Calculated properties

* In₅Ag₄Au₃ [Cm, #8], point defect Cd_{In} (next to 4 Ag, 2 Au and 3 In), on 1 of 15 sublattice sites: HSE06 density of states within about 0.4 eV of the Fermi energy 0.232 states/eV per atom
* HgCr2Se4 [I41/amd], Al substituting for Hg, 1 in 4: r2SCAN density of states within about 0.4 eV of the Fermi energy 0.177 states/eV per atom, spin polarisation near the Fermi level 83.27 %, M_tot per cell 24.83 Bohr magnetons, largest atomic spin magnetic moment 3.167 Bohr magnetons
* AuIr₂Ta₂ [P4/mbm, #127]: WC density of states within about 0.4 eV of the Fermi energy 0.606 states/eV per atom
* Co [Fm-3m], Sb substituting for Co, 1 in 27: HSEsol density of states within about 0.4 eV of the Fermi energy 0.414 states/eV per atom, spin polarisation near the Fermi level -39.68 %, M_tot per cell 48.81 Bohr magnetons, largest atomic spin magnetic moment 2.009 Bohr magnetons
* ordered Zr₀.₅Ti₀.₅Se₂ [P2/m, #10], point defect Sb_{Zr}, on 1 of 4 sublattice sites: HSE06 density of states within about 0.4 eV of the Fermi energy 0.178 states/eV per atom
* CdScBi [P4/nmm]: r2SCAN density of states within about 0.4 eV of the Fermi energy 0.449 states/eV per atom
* Ga₂V₅C₃ [R3̄m, #166], neutral antisite vanadium on the Ga sublattice, 40-atom simulation cell: r2SCAN density of states within about 0.4 eV of the Fermi energy 0.547 states/eV per atom
* Pt₂Ag₆Ta [Immm, #71]: PBEsol density of states within about 0.4 eV of the Fermi energy 0.607 states/eV per atom
* HfSc₄N₄ [R3̄m, #166]: r2SCAN+SOC density of states within about 0.4 eV of the Fermi energy 0.351 states/eV per atom
* Ta₈Sc [I4/mmm, #139]: r2SCAN-L density of states within about 0.4 eV of the Fermi energy 1.388 states/eV per atom
* NbTiCN [I4₁md, #109], point defect Ta_{Nb}, on 1 of 8 sublattice sites: r2SCAN density of states within about 0.4 eV of the Fermi energy 0.328 states/eV per atom
* Co₃Nb₄ [P6/mmm, #191]: r2SCAN+rVV10 density of states within about 0.4 eV of the Fermi energy 0.999 states/eV per atom
* yttrium hexaboride [Pm3̄m, #221], point defect C_{B}, on 1 of 24 sublattice sites: PBEsol density of states within about 0.4 eV of the Fermi energy 0.128 states/eV per atom
* AgSbH6 [Fm-3m]: HSE06 density of states within about 0.4 eV of the Fermi energy 0.107 states/eV per atom
* ScIrBi [F-43m], neutral Sc-on-Ir antisite, 24-atom cell: MS0 density of states within about 0.4 eV of the Fermi energy 0.682 states/eV per atom
* ordered W₀.₂₅Mo₀.₇₅P₁.₅As₀.₅ [Cm, #8], point defect Sn_{P} (site 2 of 6), on 1 of 18 sublattice sites: PBEsol density of states within about 0.4 eV of the Fermi energy 0.241 states/eV per atom
* AlTi₃B₄ [Pmmm, #47], point defect V_{B}⁰ (8-fold site), 32-atom simulation cell: r2SCAN density of states within about 0.4 eV of the Fermi energy 0.379 states/eV per atom
* Ni₂TiNa₂S₄ [P1̄, #2]: LDA density of states within about 0.4 eV of the Fermi energy 0.618 states/eV per atom
* Ni₈Y₃Ca [Cm, #8], point defect Cu_{Ni} (site 3 of 4), on 1 of 24 sublattice sites: r2SCAN density of states within about 0.4 eV of the Fermi energy 0.722 states/eV per atom
* Ag₇Pd₂Ca₃ [R3̄m, #166]: N12 density of states within about 0.4 eV of the Fermi energy 0.425 states/eV per atom
* Pt₃Se₄ [I4₁/amd, #141]: HSE06 density of states within about 0.4 eV of the Fermi energy 0.197 states/eV per atom
* In₄Mg₄Ba₅ [C2/m, #12]: AM05 density of states within about 0.4 eV of the Fermi energy 0.811 states/eV per atom
* Ti2MoS6, sheet: r2SCAN (remark: doubtful: the average over energy may be far from the value at the Fermi level itself, and can even change the other way) density of states within about 0.4 eV of the Fermi energy 0.589 states/eV per atom
* Pt3Ag5 [R-3m]: WC density of states within about 0.4 eV of the Fermi energy 0.436 states/eV per atom
* Bi₅TiLa₃ [P6₃/mcm, #193], point defect K_{La}, on 1 of 12 sublattice sites: r2SCAN (remark: doubtful) density of states within about 0.4 eV of the Fermi energy 0.373 states/eV per atom
* Sc₂Ba₃O₇ [I4/mmm, #139]: PBEsol density of states within about 0.4 eV of the Fermi energy 0.931 states/eV per atom
* BiIrSc₂O₈ [Cmmm, #65]: PBEsol (remark: not the ground state; doubtful: the moment doesn't fit the electron count, so bands are partly filled on this k-mesh) density of states within about 0.4 eV of the Fermi energy 0.264 states/eV per atom, spin polarisation near the Fermi level -15.71 %, largest atomic spin magnetic moment 0.748 Bohr magnetons
* GaCoFe₄ [P4/mmm, #123]: PBEsol density of states within about 0.4 eV of the Fermi energy 0.988 states/eV per atom, spin polarisation near the Fermi level -18.68 %, largest atomic spin magnetic moment 2.593 Bohr magnetons
* Zr₂Hf₂CN [Cmmm, #65], point defect Se_{N}, on 1 of 4 sublattice sites: HSE06 density of states within about 0.4 eV of the Fermi energy 0.374 states/eV per atom
* Al₃Cr [I4/mmm, #139]: r2SCAN density of states within about 0.4 eV of the Fermi energy 0.283 states/eV per atom, largest atomic spin magnetic moment 2.861 Bohr magnetons
* tungsten hemiboride [I4/mcm, #140], point defect O_{B}, O doping level: 25%: vdW-DF-cx density of states within about 0.4 eV of the Fermi energy 0.523 states/eV per atom
* Ga₂Pt₄Sr [P4₂/mnm, #136]: OFR2 density of states within about 0.4 eV of the Fermi energy 0.379 states/eV per atom